Calculated properties

Q: What does PBEsol ΔSCF on r2SCAN+rVV10 geometries give for an N atom (in C8H26N4Zr; bonded to H, 2 C and Zr; donating an H bond to O) of reacted Zr(NMe2)4 (turned into C8H26N4Zr (with H2 from the slab, on O)) on α-cristobalite SiO2(101) slab with single (Q3) silanols at a coverage of 4.9 nm⁻² (θ = 0.61 nm⁻²) (remark: its lab check passed, but had no case like this; other products may be lower)?
A: The N 1s XPS peak position on a binding-energy scale zeroed at the adsorbate-free surface's vacuum level and calibrated with one measured line is 404.69 eV.

Q: What does r2SCAN ΔSCF on r2SCAN+rVV10 geometries give for an N atom (in C4H14N3Zr; bonded to 2 C and Zr; one of 2 alike) of the adsorbed product of the step N-Zr(NMe2)3* + NH3 → N-Zr(NH2)(NMe2)2* + HNMe2 (earlier: Zr(NMe2)4 binds at N-H and loses NMe2 as HNMe2) on β-Si3N4(0001) with 6.0 NH2 and 6.0 NH per nm² (coverage 0.67 per nm²) (remark: its lab check passed, but had no case like this; the product may have lower forms)?
A: The N 1s XPS peak position on a binding-energy scale zeroed at the adsorbate-free surface's vacuum level and calibrated with one measured line is 401.14 eV, the N 1s chemical shift referenced to the substrate's own N 1s line is 0.72 eV, the initial-state contribution to the N 1s core-level shift relative to the substrate peak is 0.42 eV and the final-state component of the N 1s CLS (referenced to the substrate line) is 0.30 eV.

Q: What does PBEsol ΔSCF on r2SCAN+rVV10 geometries give for an N atom (bonded to 2 C and Hf; one of 2 alike) of intact adsorbed Hf(NEtMe)4 on clean m-ZrO2(-111) (θ = 0.75 nm⁻²) (remark: its lab check passed, but had no case like this)?
A: The N 1s XPS peak position on a binding-energy scale zeroed at the adsorbate-free surface's vacuum level and calibrated with one measured line is 402.31 eV.

Q: What does HSE06 ΔSCF on r2SCAN+rVV10 geometries give for an N atom (in C6H18HfN3; bonded to 2 C and Hf; accepting an H bond from O; one of 2 alike) of the adsorbed product of the step O-H* + Hf(NMe2)4 → O-Hf(NMe2)3* + HNMe2 on amorphous HfO2 with 6.7 OH per nm² (coverage 0.84 per nm²) (remark: its lab check passed, but had no case like this; one small patch, and a learned potential made the glass; the product may have lower forms)?
A: The N 1s XPS peak position on a binding-energy scale zeroed at the adsorbate-free surface's vacuum level and calibrated with one measured line is 402.12 eV.

Q: What does RPBE ΔSCF on r2SCAN+rVV10 geometries give for an N atom (bonded to 3 H, and to Mo of the surface) of intact adsorbed NH3 on half-monolayer (2×1) phase of O in triply coordinated sites on Mo(110) (θ = 0.89 nm⁻²)?
A: The N 1s core-level binding energy relative to EF (calibrated against one experimental peak) is 400.29 eV.

Q: What does PBEsol ΔSCF on r2SCAN+rVV10 geometries give for the AlN(0001) surface with 3/4 of the topmost Al atoms terminated by OH and the remaining 1/4 by H2O (remark: its lab check passed, but had no case like this; the slab has an unscreened polarization field; the surface is metastable, as it has a lower form)?
A: The binding energy Eb of the 1s level of interior nitrogen approximately 5 Å deep (with respect to the vacuum level, aligned to one measured peak) is 401.90 eV.

Task: estimate the PBEsol ΔSCF on r2SCAN+rVV10 geometries result for an N atom (bonded to 3 C; one of 2 alike) of intact adsorbed 1,3-dimethylimidazol-2-ylidene on clean Cu(111) surface (θ = 1.14 nm⁻²) (remark: its lab check passed, but had no case like this; the hole is probably overscreened in this small cell).
Answer: N 1s core-level binding energy relative to EF (calibrated against one experimental peak) 401.04 eV

Q: What does PBEsol ΔSCF on r2SCAN+rVV10 geometries give for an N atom (bonded to 2 C and Sn, and to Si of the surface; N-C 1.48 to 1.49 Å, N-Sn 2.33 Å, N-surface Si 1.94 Å) of intact adsorbed Sn(NMe2)4 on bare CoSi2(111), ending in a Si-Co-Si trilayer (coverage 0.91 per nm²) (remark: its lab check passed, but had no case like this; partly dissociated, with a bond stretched by over 18%; at best metastable, as a reacted form is lower)?
A: The N 1s core-level binding energy relative to EF (calibrated against one experimental peak) is 399.33 eV.

Task: estimate the RPBE ΔSCF on r2SCAN+rVV10 geometries result for an N atom (bonded to N and O) of intact adsorbed N2O on clean Ir(111) surface (θ = 0.98 nm⁻²) (remark: at best metastable, as a reacted form is lower).
Answer: N 1s core-level binding energy relative to EF (calibrated against one experimental peak) 399.25 eV

Q: What does PBEsol ΔSCF on r2SCAN+rVV10 geometries give for an N atom (bonded to 2 C and Si, and to Zn of the surface) of intact adsorbed SiH3(NMe2) on pristine surface of amorphous InGaZnO4 (θ = 0.86 nm⁻²) (remark: its lab check passed, but had no case like this; one small patch, and a learned potential made the glass; at best metastable, as a reacted form is lower)?
A: The N 1s XPS peak position on a binding-energy scale zeroed at the adsorbate-free surface's vacuum level and calibrated with one measured line is 404.65 eV.

Task: estimate the PBEsol ΔSCF on r2SCAN+rVV10 geometries result for an N atom (bonded to N, and to Rh of the surface) of intact adsorbed N2 on clean Rh(111) surface (θ = 1.01 nm⁻²).
Answer: N 1s core-level binding energy relative to EF (calibrated against one experimental peak) 400.47 eV

Task: estimate the r2SCAN ΔSCF on r2SCAN+rVV10 geometries result for an N atom (bonded to 2 Si and 2 Ti of the surface) of adsorbed atomic N on clean (001)-oriented C54 TiSi2 surface (θ = 0.64 nm⁻²) (remark: its lab check passed, but had no case like this; the thin slab distorts; the surface is metastable, as it has a lower form).
Answer: N 1s core-level binding energy relative to EF (calibrated against one experimental peak) 396.73 eV